First-principles data

## RuNi$_{2}$Cu (space group No. 187), +0.5% equibiaxial strain in (11$\bar{2}$0)
DFT (LDA) results
density of states within about 0.2 eV of the Fermi level: 1.075 states/eV per atom
mean Fermi velocity: 3.196 10⁵ m/s

## OsPd$_{5}$ (space group No. 65)
DFT (LDA) results
remark: doubtful: it includes the strain energy of another functional's geometry
formation energy: 0.16 eV per atom

## MgPtPd2 (space group P4/mmm), +2% biaxial strain in the (001) plane, other dimensions held
HSE12s results
calculated band gap: 0.00 eV

## CsZnInBr$_{6}$ (space group No. 149)
DFT-r2SCAN results
remark: doubtful
hole mass (harmonic mean over directions): 1.629 m_e